DFT results

- MnSbSe2I (C2/m), spins alternating (001) planes: WC (remark: doubtful: it includes the strain energy of another functional's geometry) E − E_FM (FM-initialized reference) -52.86 meV per Mn atom
- ScMn2AlAs (I4mm), no spin: r²SCAN (remark: doubtful: it includes the strain energy of another functional's geometry) E − E_FM (FM-initialized reference) 862.4 meV per Mn atom
- NiAs-type manganese antimonide (P63/mmc), spins alternating (10-10) planes: PBEsol (remark: doubtful: it includes the strain energy of another functional's geometry) E − E_FM (FM-initialized reference) 43.54 meV per Mn atom
- CsMn2P2 (I4/mmm), spins alternating (100) planes: LDA (remark: doubtful: it includes the strain energy of another functional's geometry) E − E_FM (FM-initialized reference) 68.03 meV per Mn atom
- manganese disulfide (Fd-3m), no spin: PBE (remark: doubtful: it includes the strain energy of another functional's geometry) E − E_FM (FM-initialized reference) 896.8 meV per Mn atom
- SrMn2As2 (P-3m1), no spin: r²SCAN (remark: doubtful: it includes the strain energy of another functional's geometry) E − E_FM (FM-initialized reference) 968.9 meV per Mn atom
- Cu3Au-type MnZn3, spins alternating (001) planes: RPBE (remark: doubtful: it includes the strain energy of another functional's geometry) E − E_FM (FM-initialized reference) -51.43 meV per Mn atom
- Zr3Mn3Bi2 (R32), spins alternating (0001) planes: AM05 (remark: doubtful: it includes the strain energy of another functional's geometry) E − E_FM (FM-initialized reference) 8.65 meV per Mn atom
- manganese(II) tungstate (Cmmm), no spin: PBE (remark: doubtful: it includes the strain energy of another functional's geometry) E − E_FM (FM-initialized reference) 884.5 meV per Mn atom
- BiMn2SbO6 (R3), no spin: PBE+U (remark: doubtful: it includes the strain energy of another functional's geometry) E − E_FM (FM-initialized reference) 3697 meV per Mn atom
- Mn2GaSi (Pmn21), no spin: AM05 (remark: doubtful: it includes the strain energy of another functional's geometry) E − E_FM (FM-initialized reference) 24.13 meV per Mn atom
- Mn2GaAl (Pmmm), no spin: LDA (remark: doubtful: it includes the strain energy of another functional's geometry) E − E_FM (FM-initialized reference) 148.5 meV per Mn atom
- ZnMnSeTe (R-3m), no spin: WC (remark: doubtful: it includes the strain energy of another functional's geometry) E − E_FM (FM-initialized reference) 870.0 meV per Mn atom
- KMnH3 (Pm-3m), no spin: WC (remark: doubtful: it includes the strain energy of another functional's geometry) E − E_FM (FM-initialized reference) 1421 meV per Mn atom
- ZrMn2 Laves phase, no spin: PBE (remark: doubtful: it includes the strain energy of another functional's geometry) E − E_FM (FM-initialized reference) 9.91 meV per Mn atom
- Ba2Mn2OSe2F2 (I4/mmm), no spin: PBEsol E − E_FM (FM-initialized reference) 836.8 meV per Mn atom